LAK on r²SCAN geometries run on a-InGaZnO₄ at a low density of 5.53 g/cm³, In atom (bonded to 5 O; to 6 O without the defect; 3.74 Å from the defect) at interstitial H (charge +1; as a hydroxyl; nearest metals In at 2.5 Å, In at 2.6 Å, Ga at 2.9 Å, In at 3.2 Å and In at 3.5 Å) (remark: such values missed their lab check, which had only other elements; a learned potential made the glass) finished: nuclear quadrupole interaction constant C_Q(¹¹⁵In) = -348 MHz
r²SCAN+rVV10 run on ruthenium (10-10) surface, bare before adsorption, with 4.4 × 10¹⁴ H atoms/cm² adsorbed, 0.92 nm² cell (remark: from a provisional projection; its electronic state is in doubt; r2SCAN+rVV10's magnetism here may be an artefact) finished: mean ICOHP of the intact Ru–Ru back bonds before modification, for surface Ru bonded to 1 H of the added atoms = -1.64 eV, mean ICOHP of the intact Ru–Ru back bonds after modification, for surface Ru bonded to 1 added H = -1.55 eV